Simulation summary

Calculations on B2HfO5 (space group P21/c) (+6.75% shear strain between [001] and [010]) with PBE yield a theoretical energy band gap of 4.30 eV.
With HSE06, we obtain for trigonal In3AlN4 (space group P3m1) a theoretical energy band gap of 1.17 eV.
Calculations on WMoS3Se (space group P3m1) with r2SCAN+rVV10 yield a theoretical energy band gap of 0.79 eV.
With PBE0, we obtain for orthorhombic Ga3AsSb2 (space group Imm2) (strained +3.6% in shear between [010] and [001]) a theoretical energy band gap of 1.25 eV.